First-principles data

Within DFT-HSE06, MnCuN (P4/nmm) (at 12 GPa) (remark: doubtful: it relaxed to a cell whose proportions differ from the given one's by over 8%) is found to have a density of states within about 0.2 eV of the Fermi energy of 0.174 states/eV per atom, a DOS spin polarization near E<sub>F</sub> of -12.19 % and a max. atomic spin moment m<sub>s</sub> of 3.408 μ_B.
Within DFT-PBEsol, Ga5 Hf1 Ti2 (I4mm, #107) (remark: without LO-TO splitting) is found to have a top zone-centre optical mode of 262 cm^-1.
LaYAg2 (Fm-3m) was studied in PET-OMat-S (machine-learned potential), where its atomic volume equals 26.3 Å^3/atom.
Ti2HgCl4 (C2/m) (at 2 GPa) was studied in r²SCAN+D3(BJ), where its atomic volume equals 22.2 Å^3/atom.
Within r²SCANh, Al4 As3 B2 P3 (P3m1, #156) is found to have a calculated bandgap energy of 1.16 eV.
Within r²SCAN+D3(BJ)-ATM, O6 Pt1 Se1 Sr1 (P312, #149) is found to have an atomic volume of 13.2 Å^3/atom.
Within DFT-r2SCAN, BaSrAs2 (P-6m2) is found to have an atomic volume of 33.9 Å^3/atom.
Ag2 Ca1 Ga1 (R-3m, #166) was studied in DFT-HSE06 (remark: without LO-TO splitting), where its top zone-centre optical mode equals 187 cm^-1.
Within DFT-PBEsol, Al1 B3 W8 (P422, #89) is found to have an E<sub>f</sub> of -0.13 eV per atom.
Mg2 N6 Sr1 Zr3 (C2/m, #12) was studied in DFT-PBEsol, where its hole conductivity effective mass (directional harmonic mean) equals 0.435 m_e, its isotropic shear modulus μ (Hill approximation) equals 112.5 GPa, its modulus of elasticity (Hill average) equals 277.5 GPa, its highest Γ-point phonon frequency of the simulation cell equals 631.6 cm^-1, its energy of mixing ΔE<sub>mix</sub> (reference states: SrZrN<sub>2</sub> and MgZrN<sub>2</sub>, both in space group R-3m) equals 84.06 meV/atom and its Voigt-Reuss-Hill Poisson ratio ν<sub>VRH</sub> equals 0.234.
Within PBE0, As1 Au1 Si1 (R3m, #160) is found to have a calculated direct gap E<sub>g</sub>,dir of 2.551 eV.
P1 S2 Se1 Zn1 (P-1, #2) was studied in rVV10, where its atomic volume equals 21.5 Å^3/atom.
Within DFT-PBEsol, Ga4NPAs2 (Amm2) is found to have an atomic volume of 18.9 Å^3/atom.
C1 Si1 Ta4 (P2/m, #10) was studied in DFT-HSE06, where its density of states within about 0.4 eV of the Fermi energy equals 0.306 states/eV per atom, its highest Γ-point phonon frequency of the simulation cell equals 627.9 cm^-1 and its energy of mixing ΔE<sub>mix</sub> (reference states: Ta<sub>2</sub>C and Ta<sub>2</sub>Si, both in space group P-3m1) equals 191.8 meV/atom.
C40 VSi<sub>2</sub> (P6<sub>2</sub>22, #180) was studied in DFT-HSE06, where its calculated bandgap energy equals 0.00 eV. In experiments on VSi2 (P6222), the band gap is 0 eV (a metal, no gap).
Within DFT-r2SCAN, Cd3Ga3Sb3SeS2 (Cm) is found to have an atomic volume of 27.7 Å^3/atom.
Within PET-MAD-S 1.6 (machine-learned potential), MgHfRuAu (F-43m) is found to have an elastic stiffness constant C<sub>11</sub> of 133.0 GPa, an elastic stiffness constant C<sub>12</sub> of 144.0 GPa and an elastic stiffness constant C<sub>44</sub> of 53.69 GPa.
Within DFT-r2SCAN, Sr2Zn2In2Cd3Ga (C2) is found to have a cell length a of 6.447 Å, a lattice constant b of 11.76 Å, a lattice constant c of 6.448 Å, a density of 6.402 g/cm^3, a mean nearest-neighbour distance of 2.817 Å and a conventional-cell β of 90.13 degrees.
ScGeS (P4/nmm) was studied in DFT-r2SCAN, where its ρλ product along [001] equals 113.1 10⁻¹⁶ Ω m².
As2 Si2 Ta1 Ti1 (P4mm, #99) was studied in WC, where its density of states within about 0.2 eV of the Fermi energy equals 0.270 states/eV per atom.
Au2 Cu1 P1 S4 (I-4, #82) was studied in DFT-PBEsol, where its calculated bandgap energy equals 0.23 eV.
B1 In4 P2 Sb3 (R3m, #160) was studied in DFT-HSE06, where its E<sub>f</sub> equals -0.01 eV per atom.
Within MACE-MPA-0 (machine-learned potential), Cd2 Ir9 Mg1 (Imm2, #44) is found to have an isotropic shear modulus μ (Hill approximation) of 89.08 GPa, a modulus of elasticity (Hill average) of 237.4 GPa, a highest Γ-point phonon frequency of the simulation cell of 298.8 cm^-1, an energy of mixing ΔE<sub>mix</sub> (reference states: MgIr<sub>3</sub> and CdIr<sub>3</sub>, both in space group Imm2) of -1.692 meV/atom, a Voigt-Reuss-Hill Poisson ratio ν<sub>VRH</sub> of 0.333 and a polycrystalline P-wave velocity of 4.444 km s⁻¹.
As1 Ni1 Zr1 (P6<sub>3</sub>/mmc, #194) was studied in DFT-HSE06, where its E<sub>f</sub> equals -1.04 eV per atom.
TaNb5 (C2/m) was studied in DFT-HSE06, where its calculated bandgap energy equals 0.00 eV.
Ag2 Cu1 Pt1 (Cmmm, #65) was studied in MS2, where its density of states within about 0.2 eV of the Fermi energy equals 0.329 states/eV per atom and its Fermi velocity averaged over the Fermi surface equals 8.036 10⁵ m/s.
Within DFT-HSE06, Ca3 Si5 (P-62m, #189) is found to have an E<sub>f</sub> of -0.35 eV per atom.
Within HSE06+D3, Al2 Br2 S1 Se1 (P-1, #2) (remark: without LO-TO splitting) is found to have a top zone-centre optical mode of 504 cm^-1.
Ni2Cu2Al (I4/mmm) (+1% biaxial strain in the (001) plane) was studied in PET-OMat-S (machine-learned potential), where its strain energy equals 0.189 meV/atom and its mean in-plane stress σ<sub>∥</sub> (positive = tensile) equals 0.289 GPa.
Ni2 Pt1 Ru3 (P3m1, #156) was studied in DFT-HSE06 (remark: doubtful: the cell isn't fully relaxed), where its atomic volume equals 13.3 Å^3/atom.
Within DFT-PBEsol, Ag2HfCl2Br4 (C2/m) is found to have an E<sub>f</sub> of -1.09 eV per atom.
Within WC, Ag2 Ca3 Zn1 (Cmmm, #65) is found to have an E<sub>f</sub> of -0.26 eV per atom.